Computed values

| Crystal | Space group | System | Method | Calculated band gap [eV] |
|---|---|---|---|---|
| YCo2BGe | - | (100)-cut slab, ~7 Å thick, indexed on the ordered crystal's axes, outermost Co replaced by Pt | HSE12 | 0.00 |
| monoclinic WSTe | Pm, No. 6 | two-dimensional structure, 2-layer | HSE06+D3 | 1.66 |
| hexagonal Sc2HfB6 (10-10) surface | P6/mmm, No. 191 | film 4.7 angstroms in thickness | r2SCAN+SOC | 0.00 |
| trigonal BeCdZnTe3 | P3m1, No. 156 | - | r2SCAN | 1.67 |
| tetragonal Ti4Co | I4/m, No. 87 | - | HSE06 | 0.00 |
| tetragonal FeCo4Ni4 | I4/mmm, No. 139 | - | rev-vdW-DF2 | 0.00 |
| trigonal Li2SrSe2 (11-20) surface | P-3m1, No. 164 | film 6.4 angstroms in thickness | HSE12s | 3.17 |
| Sc4FeCo3 | - | (100)-cut slab, t_film ≈ 9 Å, surface ∥ parent {110}_cubic | HSE06 | 0.00 |
| monoclinic HfZr2N | C2/m, No. 12 | - | HSE06 | 0.00 |
| cubic mercury difluoride (1 1 0) surface | Fm-3m, No. 225 | film 9.8 angstroms in thickness | HSE06 | 2.86 |
| tetragonal Sc6Cu4AlIn | I4/mmm, No. 139 | - | mTASK | 0.00 |
| orthorhombic Ti4W4Co4NiPt3 | Immm, No. 71 | - | optPBE-vdW | 0.00 |